{"compound": "tetragonal Nb4NiSi3", "space_group": "I4/mcm, No. 140", "method": "DFT-PBE", "largest spin moment on one atom [μB]": 0.030}